Calculated properties

At the HSE12s level, the (100) surface of BeP2 in P21/c (slab thickness = 7.9 Å) shows an electron affinity of 3.79 eV.

At the HSE level, the (110) surface of PdNi4 in I4/m (12.0 Å film) shows a work function φ of 4.11 eV.

According to HISS+SOC, La2Ir2Ga3 in C2/m has a calculated bandgap energy of 0.00 eV.

According to GGA-PBEsol, a neutral missing palladium atom (V_Pd) (site 1 of 4) in ScCr2Pd9 in P4/mmm (supercell of 48 atoms) (remark: not the ground state; doubtful) has a net spin magnetic moment per cell of 21.07 Bohr magnetons.